Calculated properties

Sr2AlNbO6 in Fm-3m, Sr migration by the vacancy mechanism, charge: 2, path: the easiest by HSE06 on a learned potential's paths => migration energy barrier 4.12 eV
SiC, Au migration by the interstitial mechanism, 4H, charge -1 by HSE06 hybrid DFT (remark: this method missed its lab check) => migration energy within the (0 0 1) plane 1.68 eV
scandium oxide in Ia-3, migration of the tungsten interstitial, bixbyite, q=+6 by HSE06 hybrid DFT (remark: r2SCAN's barrier changed by -1.05 eV from the smaller supercell to the larger, so it may not be converged in the cell's size; In r2SCAN a form with the displaced host atom further from the guest, or the host further rearranged, lies up to 1.3 eV below the lowest compact form) => ΔEm for 3D migration 2.39 eV
boron nitride in P63/mmc, nitrogen-vacancy-assisted migration of nitrogen-site phosphorus, hexagonal, q=+1 by r2SCAN meta-GGA => migration barrier within the (0 0 1) plane 5.20 eV, highest TS energy among impurity hops 4.69 eV, upper bound on the 3D migration barrier 6.31 eV
germanium dioxide in P3121, migration of the lanthanum interstitial, α-quartz, q=+3 by HSE06 hybrid DFT => [0 0 1] migration barrier 0.50 eV
ordered Hf0.5Zr0.5O2, migration of the boron interstitial, ordered ferroelectric, q=+3 by r2SCAN meta-GGA (remark: this method missed its lab check) => [1 0 0] migration barrier 0.84 eV
AgZn2GaSe4 in I-42m, migration of the silver interstitial, ion charge: 1, path: the easiest by r²SCAN on a learned potential's paths => migration energy barrier 0.20 eV
cuprous oxide in Pn-3m, migration of the aluminum interstitial, cuprite, q=+1 by r2SCAN meta-GGA (remark: The r2SCAN search in the smaller supercell gave a path whose top lies 0.6 eV above this path's highest saddle in that same cell; r2SCAN's barrier changed by +0.35 eV from the smaller supercell to the larger, so it may not be converged in the cell's size; In r2SCAN a form with the displaced host atom further from the guest, or the host further rearranged, lies up to 0.2 eV below the lowest compact form) => ΔEm for 3D migration 0.63 eV
barium sulfide, sulfur vacancy (V_S) diffusion, rock-salt, q=+2 by CCSD(T) embedded in RPA+ (remark: not checked against measurements) => migration energy for a single jump over the shortest distance (4.54 Å) 1.64 eV
gallium nitride, migration of the indium interstitial, wurtzite, q=+1 by r2SCAN meta-GGA (remark: In r2SCAN a form with the displaced host atom further from the guest, or the host further rearranged, lies up to 0.2 eV below the lowest compact form; this method missed its lab check) => migration energy within the (0 0 1) plane 1.53 eV
ZnS in F-43m, Cl migration by the interstitial mechanism, zinc-blende, charge -1 by r2SCAN meta-GGA => ΔEm for 3D migration 0.44 eV
HfO2 in P21/c, Ta migration by the interstitial mechanism, monoclinic, charge +2, unpaired electrons: 1 by HSE06 hybrid DFT => [1 0 1] migration barrier 2.72 eV
WS2 in P63/mmc, Sb migration by the interstitial mechanism, bulk 2H, charge 0, unpaired electrons: 1 by HSE06 hybrid DFT (remark: r2SCAN's barrier changed by -0.34 eV from the smaller supercell to the larger, so it may not be converged in the cell's size) => migration barrier within the (0 0 1) plane 0.71 eV
yttrium oxyfluoride in R-3m, yttrium-vacancy-assisted migration of yttrium-site indium, rhombohedral, q=-3 by r2SCAN meta-GGA => migration barrier within the (0 0 1) plane 3.05 eV, highest TS energy among impurity hops 1.98 eV, upper bound on the 3D migration barrier 3.63 eV
gallium oxide, migration of the calcium interstitial, β-phase, q=+2 by HSE06 hybrid DFT (remark: this method missed its lab check) => [0 1 0] migration barrier 0.62 eV
gallium phosphide in F-43m, phosphorus-vacancy-assisted migration of phosphorus-site sulfur, zinc-blende, q=+2 by HSE06 hybrid DFT (remark: The guest and the vacancy have formal charges of one sign, so they may repel, and be kept together only by the definition) => ΔEm for 3D migration 2.67 eV, highest TS energy among impurity hops 2.08 eV
Ba2In in Pnma, Ba migration by the vacancy mechanism, path: the easiest by r²SCAN on a learned potential's paths => migration energy barrier 0.31 eV
tin dioxide in P42/mnm, migration of the ruthenium interstitial, rutile, q=+3, unpaired electrons: 1 by HSE06 hybrid DFT (remark: r2SCAN's barrier changed by -0.32 eV from the smaller supercell to the larger, so it may not be converged in the cell's size; If the spin changes on the way, to 3 unpaired electrons, the barrier in r2SCAN could be as low as 1.95 eV; If the spin changes on the way, to 3 unpaired electrons, the barrier in HSE06 could be as low as 2.03 eV) => [1 -1 0] migration barrier 2.35 eV
IGZO, migration of the silver interstitial, ordered crystalline, q=+1 by RPA+ on HSE06's orbitals (remark: this method missed its lab check) => [0 1 0] migration barrier 0.36 eV
gallium antimonide, migration of the phosphorus interstitial, zinc-blende, q=-1 by RPA+ on r²SCAN's orbitals (remark: The final single points moved r2SCAN's barrier by +0.25 eV, so it depends on the k-points, or on which electronic state a run finds) => ΔEm for three-dimensional migration 0.76 eV
α-zinc borate phosphate, zinc vacancy (V_Zn) diffusion, ion charge: 2, path: the easiest by HSE06 on a learned potential's paths => migration energy barrier 0.79 eV
ZrO2 in P21/c, Cu migration by the interstitial mechanism, monoclinic, charge +1 by r2SCAN meta-GGA => migration barrier within the (1 0 0) plane 1.72 eV, upper bound on the 3D migration barrier 2.38 eV
carbon, migration of the silver interstitial, diamond-cubic, q=+1 by HSE06 hybrid DFT (remark: r2SCAN's value in the smaller cell, where this and the later corrections are taken, differs from the larger cell's by 0.36 eV) => ΔEm for three-dimensional migration 3.81 eV
silicon, migration of the lithium interstitial, diamond-cubic, q=+1 by r2SCAN meta-GGA => ΔEm for three-dimensional migration 0.65 eV
silica in P3221, migration of the carbon interstitial, α-quartz, q=0 by r2SCAN meta-GGA (remark: The r2SCAN search in 72 sites also met a path whose top is at only about 2.5 eV; The lowest form's or the saddle's largest moves, in the smaller cell and then in HSE06, add up to over 0.8 Å, so HSE06's value is less sure; At the saddle that sets its barrier, HSE06 distorts the whole of the smaller supercell about twice as far as r2SCAN does) => ΔEm for 3D migration 3.36 eV
TiO2, Cu migration by the interstitial mechanism, rutile, charge +2, unpaired electrons: 1 by r2SCAN meta-GGA (remark: this method missed its lab check) => [0 0 1] migration barrier 0.30 eV
silicon nitride, migration of the magnesium interstitial, β-phase, q=+2 by r2SCAN meta-GGA (remark: this method missed its lab check) => [0 0 1] migration barrier 0.10 eV
AlAs, Ru migration by the interstitial mechanism, zinc-blende, charge 0, unpaired electrons: 2 by HSE06 hybrid DFT => ΔEm for three-dimensional migration 1.45 eV
boron arsenide, migration of the nickel interstitial, zinc-blende, q=0 by RPA+ on r²SCAN's orbitals (remark: this method missed its lab check) => ΔEm for three-dimensional migration 1.05 eV
hafnium silicate, migration of the fluorine interstitial, zircon-type, q=+1 by CCSD(T) embedded in RPA+ (remark: this method missed its lab check) => [1 0 0] migration barrier 2.00 eV
indium phosphide, migration of the gallium interstitial, zinc-blende, q=+1 by r2SCAN meta-GGA => ΔEm for three-dimensional migration 1.09 eV
ZnTe, Mg migration by the interstitial mechanism, zinc-blende, charge +2 by RPA+ on r²SCAN's orbitals (remark: this method missed its lab check) => ΔEm for three-dimensional migration 0.57 eV